Calculations on Sc_Ga at the ESF on the (111) plane in AsGa (F-43m, #216) (net charge 0, measured from its energy on the bulk site) with PBEsol on rescaled r²SCAN geometries (VASP) (remark: not checked against measurements) yield a site energy E<sub>site</sub> in cubic (ABC) stacking at a distance of 1.2 Å from the central plane of the fault in the anion-face direction of -0.070 eV and an E<sub>site</sub> at d = 2.0 Å from the fault center (cation-face side, hexagonal layer) of -0.061 eV.
Calculations on Sc on Si's site at the single Shockley stacking fault (3,1) on (0001) in SiC (P63mc) (4H polytype, Zhdanov numbers counted towards the Si face, charge -1, relative to its cubic site in the bulk on the polar fault's lower-energy side) with r²SCAN (VASP) (remark: not checked against measurements; uncertain by about 0.005 eV from the potential step across the fault) yield a site energy E<sub>site</sub> in cubic (ABC) stacking at a distance of 0.9 Å from the central plane of the fault in the anion-face direction of 0.223 eV, an E<sub>site</sub> at d = 1.6 Å from the fault center (cation-face side, hexagonal layer) of 0.162 eV, a site energy E<sub>site</sub> in cubic (ABC) stacking at a distance of 3.5 Å from the central plane of the fault in the anion-face direction of 0.027 eV, an E<sub>site</sub> at d = 4.1 Å from the fault center (cation-face side, hexagonal layer) of -0.045 eV and an E<sub>site</sub> at d = 14.2 Å from the fault center (cation-face side, hexagonal layer) of 0.259 eV.
With r²SCAN (VASP), we obtain for Si on Au's site at the intrinsic stacking fault on (111) in Au (Fm-3m) (relative to its site in the bulk) (remark: not checked against measurements; a lower structure may be missing) a site energy at 1.2 Å from the fault center (hexagonal stacking) of -0.048 eV, a segregation energy in a cubic-stacked layer 3.6 Å from the fault centre of -0.029 eV, a segregation energy in a cubic-stacked layer 6.0 Å from the fault centre of -0.016 eV and a segregation energy in a cubic-stacked layer 10.7 Å from the fault centre of 0.001 eV.
Calculations on interstitial Cu at the I3 (T2) stacking fault on (0001) in Ge (P6<sub>3</sub>/mmc, #194) (net charge +1, measured from its minimum-energy position in the bulk) with HSE06 on r²SCAN geometries (VASP) (remark: not checked against measurements; the reference site may not be converged) yield an E<sub>site</sub> at d = 1.7 Å from the fault center (next to 6 Ge) of 0.044 eV.